DFT results

| compound | space group | case | method | result |
|---|---|---|---|---|
| cubic NbFe3 | Pm-3m, No. 221 | on the lattice of VFe3 | DFT-PBEsol | density of states within about 0.2 eV of the Fermi energy 1.041 states/eV per atom; average electron speed at the Fermi level 3.698 10⁵ m/s; spin polarization near EF -35.28 %; G_VRH 138.3 GPa; polycrystalline Young's modulus (Hill) 369.2 GPa; single-crystal elastic constant C11 478.6 GPa |
| rhombohedral Al5PAs4 | R-3m, No. 166 | +1.2% uniaxial strain along [0001] | DFT (r2SCAN) | density of states within about 0.2 eV of the Fermi energy 0.311 states/eV per atom; strain energy 0.826 meV per atom; uniaxial stress σ (positive in tension) 1.449 GPa |